Simulation summary

With PBE, we obtain for K₂SbNbO₆ in #225 a ΔHf of -2.01 eV/atom.

With PBE, we obtain for ZnMnNa₂Sb₂ in #115 a ΔHf of -0.28 eV/atom.